HgSn$_{2}$MgTe$_{4}$ [P2/m] / PET-OMAD-S (machine-learned potential) (remark: without LO-TO splitting) / highest-frequency Γ mode without LO–TO splitting 191 cm-1